Calculated properties

r²SCAN gives Ti_i diffusion in hexagonal GeO2 (path: the lowest for long-range travel along one line, charge +4) (remark: a rival form or path lies close; not checked against measurements) a lowest principal value of the saddle's elastic dipole less the ground state's orientation average (positive if it expands the crystal) of -4.6 eV, a middle principal value of the saddle's elastic dipole less the ground state's orientation average (positive if it expands the crystal) of 1.7 eV and a highest principal value of the saddle's elastic dipole less the ground state's orientation average (positive if it expands the crystal) of 4.1 eV. PBEsol gives Cl migration by the interstitial mechanism in ZrSiO4 in I41/amd (path: the lowest for long-range travel along one line, charge +1) (remark: a rival form or path lies close; not checked against measurements) a lowest principal value of the saddle's elastic dipole less the ground state's orientation average (positive if it expands the crystal) of -5.8 eV, a middle principal value of the saddle's elastic dipole less the ground state's orientation average (positive if it expands the crystal) of 0.0 eV and a highest principal value of the saddle's elastic dipole less the ground state's orientation average (positive if it expands the crystal) of 17.1 eV.